Simulation summary

We ran DFT-r2SCAN on C_Hf near the a-HfO2/a-SiO2 interface (7-coordinated site (all O) in amorphous SiO2, 0.1 Å away from interface 2) (remark: one site in one model; includes a wider rearrangement of the stack; involves a charge at which the stack's own anions bond to each other; not converged with the cell's size; its depth differs with its charge; the same calculation in HSE06 missed its lab check) and found that its thermodynamic transition level ε(+2/0) relative to the valence band maximum of amorphous HfO2 is 0.22 eV.